At the r²SCAN level, Cu (space group Fm-3m, No. 225) (pulled along [100] under a steady isostatic pressure of 4 GPa, otherwise free to deform, stress and strain zeroed after pressurization) (remark: past the first instability in r2SCAN) shows a transverse strain (perpendicular to the load and to [010], at 40% tensile strain) of -6.8 %, a transverse strain (perpendicular to the load and to [010], at 42.5% tensile strain) of -6.9 % and a transverse strain (perpendicular to the load and to [010], at 45% tensile strain) of -7.0 %.

According to r²SCAN, a periodically ordered alloy containing 1 Y_Al per 2 Al lattice sites in AlN (space group P63mc, No. 186) (wurtzite-type, uncharged AlYN2 cell in space group P3m1 with full (0001) monolayers of Y, [0001] tensile loading with all other stresses relaxed to zero) has a transverse strain (along [2-1-10], at 15% tensile strain) of -3.6 %, a transverse strain (along [2-1-10], at 17.5% tensile strain) of -3.8 %, a transverse strain (along [2-1-10], at 20% tensile strain) of -3.8 % and a transverse strain (along [2-1-10], at 22.5% tensile strain) of -3.6 %.

At the r²SCAN level, TaN (space group P-6m2, No. 187) (WC-type phase, hydrostatically compressed to 4 GPa, then stretched along [0001], other stresses kept at their preload values, stress and strain measured from the preloaded state) (remark: past the first instability in r2SCAN) shows a transverse strain (along [2-1-10], at 17.5% tensile strain) of -1.8 %, a transverse strain (along [2-1-10], at 20% tensile strain) of -1.9 %, a transverse strain (along [2-1-10], at 22.5% tensile strain) of -2.0 %, a transverse strain (along [2-1-10], at 25% tensile strain) of -2.1 %, a transverse strain (along [2-1-10], at 27.5% tensile strain) of -2.1 % and a transverse strain (along [2-1-10], at 30% tensile strain) of -2.1 %.

At the r²SCAN level, Ge (space group Fd-3m) (under a constant hydrostatic tension of 2 GPa, in tension along [100], other stresses relaxed, stress and strain counted from the hydrostatic state) shows a transverse strain (perpendicular to the load and to [010], at 30% tensile strain) of -4.0 % and a transverse strain (perpendicular to the load and to [010], at 32.5% tensile strain) of -5.0 %.

At the r²SCAN level, NiAl (space group Pm-3m, No. 221) (pulled along [100] under a steady isostatic pressure of 4 GPa, otherwise free to deform, stress and strain zeroed after pressurization) (remark: past the first instability in r2SCAN) shows a transverse strain (perpendicular to the load and to [010], at 70% tensile strain) of -12.3 %.